DFT results

SrSn$_{3}$S$_{4}$ in R$\bar{3}$m by r2SCAN+rVV10 -> shear elastic modulus 33 GPa, modulus of elasticity 83 GPa
YGe$_{3}$ in Cmcm by r2SCAN+rVV10 -> shear elastic modulus 60 GPa, modulus of elasticity 145 GPa
Sc$_{3}$Co$_{2}$Ga$_{9}$ in Immm by r²SCAN -> shear elastic modulus 70 GPa, modulus of elasticity 172 GPa
Sc$_{2}$Mg$_{2}$Ag in I4/mmm by r²SCAN -> shear elastic modulus 31 GPa, modulus of elasticity 80 GPa
Mn5Si3-type Zr5Si3 in P63/mcm by r²SCAN -> shear elastic modulus 88 GPa, modulus of elasticity 217 GPa; vs expt.: Young's modulus 220 GPa
K$_{2}$MgGeTe$_{4}$ in I$\bar{4}$2m by r2SCAN+rVV10 -> shear elastic modulus 13 GPa, modulus of elasticity 33 GPa
Ni$_{2}$Si$_{3}$ in P6$_{3}$/mmc by r²SCAN -> shear elastic modulus 72 GPa, modulus of elasticity 189 GPa
Fe$_{3}$Rh in Fm$\bar{3}$m by r²SCAN -> shear elastic modulus 87 GPa, modulus of elasticity 230 GPa
η-Zr$_{3}$Zn$_{3}$O by r²SCAN -> shear elastic modulus 80 GPa, modulus of elasticity 199 GPa
La$_{4}$B$_{2}$N$_{5}$ in C2/m by r²SCAN -> shear elastic modulus 74 GPa, modulus of elasticity 188 GPa
AgGaGeS$_{4}$ (AGGS) in P1 by r²SCAN -> shear elastic modulus 17 GPa, modulus of elasticity 43 GPa
FeGa$_{4}$ in Im$\bar{3}$m by r²SCAN -> shear elastic modulus 55 GPa, modulus of elasticity 138 GPa
TlBiS2 in R-3m by r²SCAN -> shear elastic modulus 24 GPa, modulus of elasticity 61 GPa
BaLa$_{8}$Co$_{4}$ in I4/m by r²SCAN -> shear elastic modulus 10 GPa, modulus of elasticity 27 GPa
LiYPdGe2 in I-4m2 by r²SCAN -> shear elastic modulus 54 GPa, modulus of elasticity 136 GPa
CrTaO$_{5}$ in P4/n by r2SCAN+U+rVV10 -> shear elastic modulus 57 GPa, modulus of elasticity 128 GPa
TlZr3N in Cmcm by r²SCAN -> shear elastic modulus 73 GPa, modulus of elasticity 186 GPa
Rb3Tl7Bi4 in C2/m by r2SCAN+rVV10 -> shear elastic modulus 9 GPa, modulus of elasticity 24 GPa
SrCu2O2 in I41/amd by r²SCAN -> shear elastic modulus 29 GPa, modulus of elasticity 79 GPa
Fe$_{13}$Co$_{3}$ in Pm$\bar{3}$m by r²SCAN -> shear elastic modulus 90 GPa, modulus of elasticity 233 GPa
Ti4GaSn in P-6m2 by r2SCAN+rVV10 -> shear elastic modulus 72 GPa, modulus of elasticity 180 GPa
CaNiBN in P4/nmm by r²SCAN -> shear elastic modulus 81 GPa, modulus of elasticity 204 GPa
Mg$_{3}$ZnO$_{4}$ in Pmn2$_{1}$ by r2SCAN+rVV10 -> shear elastic modulus 47 GPa, modulus of elasticity 125 GPa
Sc3AsS2 in Immm by r²SCAN -> shear elastic modulus 63 GPa, modulus of elasticity 155 GPa
La$_{2}$PtO$_{4}$ in I4/mmm by r2SCAN+rVV10 -> shear elastic modulus 69 GPa, modulus of elasticity 178 GPa
Y$_{5}$SnTe$_{4}$ in I4/m by r²SCAN -> shear elastic modulus 33 GPa, modulus of elasticity 84 GPa
Ti5Tl in Cmmm by r²SCAN -> shear elastic modulus 50 GPa, modulus of elasticity 131 GPa
LaGaTe$_{2}$ in Cmcm by r2SCAN+rVV10 -> shear elastic modulus 23 GPa, modulus of elasticity 60 GPa
Nb$_{4}$VO$_{12}$ in P1 by r2SCAN+U -> shear elastic modulus 57 GPa, modulus of elasticity 142 GPa
RbAu$_{3}$Al$_{4}$ in P4/mmm by r²SCAN -> shear elastic modulus 20 GPa, modulus of elasticity 46 GPa
Th3Cd2C in P4132 by r²SCAN -> shear elastic modulus 36 GPa, modulus of elasticity 95 GPa
Co$_{2}$N (dicobalt nitride) in Pnnm by r²SCAN -> shear elastic modulus 98 GPa, modulus of elasticity 252 GPa